Sn2La5Ge (010) [Pbam], thickness t = 12.7 Å | PBEsol | surface energy per unit area 0.93 J m-2
BiCuSF2 (100) [Cmcm], thickness t = 3.8 Å | SevenNet-0 (machine-learned potential) | surface energy per unit area 0.16 J m-2
PtSrO3 (110) [Cmcm], thickness t = 6.1 Å | BEEF-vdW (remark: doubtful: it includes the strain energy of another functional's geometry) | surface energy per unit area 1.24 J m-2
LiKS (11-20) [P63/mmc], thickness t = 8.3 Å | PBEsol | surface energy per unit area 0.51 J m-2
NiRu4Zr5 (110) [P4/mmm], thickness t = 6.8 Å | r2SCAN | surface energy per unit area 2.10 J m-2
GaS (gallium(II) sulfide) [Pnnm], (010) facet, thickness t = 9.3 Å | r2SCAN | surface energy per unit area 1.11 J m-2
WAlLaO6 (11-20) [P312], thickness t = 10.1 Å | LDA (remark: doubtful: it includes the strain energy of another functional's geometry) | surface energy per unit area 1.26 J m-2
GaCuRhTa (110) [F-43m], thickness t = 6.5 Å | PBEsol | surface energy per unit area 2.03 J m-2
SnTiScN (11-20) [P63mc], thickness t = 7.9 Å | MACE-MPA-0 (machine-learned potential) | surface energy per unit area 1.31 J m-2
Mo4W2Nb3 (10-10) [P-3m1], thickness t = 11.7 Å | HSE06 (remark: doubtful: it includes the strain energy of another functional's geometry) | surface energy per unit area 3.41 J m-2
Rh2NbCa (110) [P4/mmm], thickness t = 11.1 Å | MACE-MPA-0 (machine-learned potential) | surface energy per unit area 1.12 J m-2
bct tin (101) [I4/mmm], thickness t = 12.8 Å | PBEsol (remark: doubtful) | surface energy per unit area 0.47 J m-2 [measured: Sn (I41/amd): mean surface energy 0.68 J/m² (at the melting point)]